{"compound": "NbWSe4", "space_group": "P-6m2, #187", "system": "Sb replacing W (Sb_W), 1 in 4", "method": "PET-OMat-S (machine-learned potential)", "remark": "doubtful: it includes the strain energy of another functional's geometry", "substitution energy [eV]": 3.6}
{"compound": "monoclinic zinc tungsten oxide", "system": "Cl replacing O (Cl_O) (2-fold site), 1 in 16", "method": "LDA", "remark": "doubtful: it includes the strain energy of another functional's geometry", "substitution energy [eV]": 3.7}
{"compound": "ordered Ge0.5Si0.5O2", "space_group": "Cmmm, #65", "system": "N replacing O (N_O) (next to 1 Ge and 2 Si), 1 in 16", "method": "PBE+D3(BJ)", "remark": "doubtful: it includes the strain energy of another functional's geometry", "substitution energy [eV]": 4.1}
{"compound": "TiTaSi4", "space_group": "C2, #5", "system": "Mo replacing Ti (Mo_Ti), 1 in 5", "method": "r2SCAN", "substitution energy [eV]": 1.4}